Calculations on the reaction Ta-O + H2S → Ta-SH + H-O of one molecule with one Ta-O bond in glassy Ta₂O₅ (in the cleavage product of an individual 1.84 Å Ta–O bond chosen for a low-lying transition state, target Ta bearing 6 O, departing O shared by 2 Ta, bridging angle 141°) with r2SCAN+rVV10 (remark: a learned potential made the glass; other bonds change too; the attacked bond doesn't fully break) yield an interatomic distance from the attacked Ta center to the leaving-group O of 2.04 Å, a Ta(attacked)–S(molecule) distance of 2.70 Å, a d(S_molecule–H_transferred) of 3.11 Å and a distance between the leaving-group oxygen and the transferring hydrogen of 0.98 Å.